DFT results

* gas-phase silylation Pt(MeCp)(CH3)3 + SiHCl3 → Pt(SiCl3)(MeCp)(CH3)2 + CH4: ωB97M-V//ωB97X-D3(BJ) (remark: not checked against measurements; part of the path wasn't followed, so the barrier may be higher) activation enthalpy at 298 K (from separated reactants, singlet path) 129.8 kJ/mol
* heavily doped InSb (F-43m) with 1.56% substitution of In by Cd ([Cd] = 2.3×10²⁰ cm⁻³), periodic neutral dopants, pristine r2SCAN+rVV10 cell: DFT-r2SCAN (remark: not checked against measurements) change from spin-orbit coupling in the Fermi level's depth in the band (undoped host with as many holes in rigid bands) 0.124 eV
* non-crystalline In–Ga–Zn oxide with [In]:[Ga]:[Zn] = 1:2:1, Zn atom (bonded to 5 O; to 4 O without the defect; 2.57 Å from the defect) at interstitial H (charge -1; as a hydroxyl; nearest metals Zn at 2.3 Å, Zn at 2.4 Å, Zn at 2.6 Å, Ga at 2.8 Å and Ga at 3.5 Å): DFT-r2SCAN (remark: such values missed their lab check; a learned potential made the glass; metals trap two of the electrons, and in HSE06 such forms are almost never as stable as charge +1; includes a lasting rearrangement of the glass) quadrupole coupling C_Q of ⁶⁷Zn -20.3 MHz, field-gradient asymmetry η 0.87
* bare AlN(10-10), Si atom (in C2H8NSi; bonded to 2 H and N, and to N of the surface) of reacted SiH3(NMe2) (split into C2H8NSi (on Al and N) and H (on Al)), coverage 1.08 per nm²: PBEsol ΔSCF on r2SCAN+rVV10 geometries (remark: its lab check passed, but had no case like this; other products may be lower) core-level Si 2p3/2 binding energy (from the vacuum level of the adsorbate-free surface, calibrated to one measured line) 106.30 eV
* In-Ga-O in the amorphous phase (In:Ga at. ratio 1:2), O atom (bonded to 2 In and 2 Ga; to 1 In and 2 Ga without the defect; 3.98 Å from the defect) at an O vacancy with two H 3.5 and 4.1 Å away (charge 0; as two H on metals; the missing O was bonded to 1 In and 2 Ga; the metals nearest to the vacant site are Ga at 2.0 Å, In at 2.0 Å, Ga at 2.3 Å, In at 3.0 Å and In at 3.5 Å): LAK on r2SCAN geometries (remark: such values missed their lab check; a learned potential made the glass) quadrupole coupling C_Q of ¹⁷O 3.01 MHz
* hydroxylated w-ZnO(0001) with a bridging OH coverage of 5.6 nm⁻², surface Zn atom (bonded to 3 O, and to O of the adsorbate; 1.2 Å below the adsorbate-free surface's top heavy atom; one of 2 alike) beside intact adsorbed H2O2, 0.92 nm⁻² coverage: HSE06 ΔSCF on r2SCAN+rVV10 geometries (remark: the slab has an unscreened polarization field; the slab's own field lowers the top's lines by roughly 0.2 eV against the substrate's; its calibration, in a metal, may not carry over; at best metastable, as a reacted form is lower; a bond of the surface opens) core-level Zn 2p3/2 binding energy (from the vacuum level of the adsorbate-free surface, calibrated to one measured line) 1024.25 eV
* the aqueous cleavage of the Si-Si bond of SiF2-Si on an edge of a ten-atom cage cut from silicon and capped with H, as on a (100) face (a cluster model of silicon) by NH2O⁻, 3 further explicit waters, etchant at 1 mol/L, associative path: ωB97M-V/SMD//B3LYP-D4 (remark: this method missed its lab check; no saddle was found, so a constrained structure stands in for it) Gibbs energy of the first transition state relative to the separated reactants (Si-O forms, 25 °C) 24.7 kJ/mol, Gibbs energy of the fourth transition state relative to the separated reactants (Si-Si breaks, 25 °C) -48.7 kJ/mol
* orthorhombic Hf0.5Zr0.5O2(100)/amorphous SiO2 stack, Zr atom (bonded to 6 O at 2.05 to 2.26 Å and 1 Si at 2.83 Å; 4.0 Å from the defect's centre; 1.4 Å into the orthorhombic Hf0.5Zr0.5O2 from the interface) at an O vacancy with added H (charge -1; 0.3 Å into the amorphous SiO2 from the interface) in a stack: HSE06 ΔSCF (remark: atoms' shifts narrowly missed their lab check; one small model of the interface; the alloy is an ordered stand-in; atoms move off their sites) core-level Zr 3d binding-energy shift (relative to the mean line inside the orthorhombic Hf0.5Zr0.5O2 without the defect) -0.46 eV
* amorphous Ga-Zn oxide (Ga:Zn = 2:1), O atom (bonded to 3 Ga; 3.05 Å from the defect) at interstitial H (charge -1; as a hydroxyl; nearest metals Ga at 2.4 Å, Ga at 2.5 Å, Ga at 2.6 Å, Ga at 2.8 Å and Zn at 3.0 Å): HSE06 on r2SCAN geometries (remark: such values missed their lab check; a learned potential made the glass; metals trap two of the electrons; includes a lasting rearrangement of the glass) quadrupole coupling C_Q of ¹⁷O 6.16 MHz
* O vacancy near the amorphous ZrO2/amorphous SiO2 interface, d = 4.0 Å from interface 2 into a-ZrO2, local coordination 3 × Zr: DFT-HSE06 (remark: one site in one model; shallow levels aren't counted; a nearby site is lower; a lower state of another sort isn't counted; a charge that is stable in HSE06 wasn't tried in r2SCAN; a lower structure may be missing) stable charge with the Fermi level at the VBM of amorphous ZrO2 2 e, stable charge with the Fermi level at the CBM of amorphous ZrO2 -1 e
* CH3CH(CH3)OH* → CH3CH(CH3)O* + H* on Ir(111) already carrying 7.8 × 10¹⁴ Cl adatoms/cm², A = 1.03 nm²: harmonic transition-state theory on r2SCAN+rVV10//rev-vdW-DF2 (remark: the same calculation in rev-vdW-DF2 missed its lab check on clean surfaces' barriers; the layer rearranges into a higher form than its reference, and a lower one may exist; the barrier may be too high, as the path starts above the reactants' lowest state; the search may have missed a lower arrangement of the layer; may be too fast, as any rise to the separated fragments isn't counted) log10 of the forward rate constant in s⁻¹ (200 °C) -1.1, log10 of the forward rate constant in s⁻¹ (300 °C) 1.3, log10 of the forward rate constant in s⁻¹ (400 °C) 3.1
* reaction intermediate along the gas-phase insertion pathway from HfCl4 and SiHCl to Hf(SiHCl2)Cl3, singlet, containing both reactant and product bonds, off the reaction pathway: r2SCAN-D4//ωB97X-D3(BJ) (remark: not checked against measurements) enthalpy at 298 K relative to the separated reactants -105.6 kJ/mol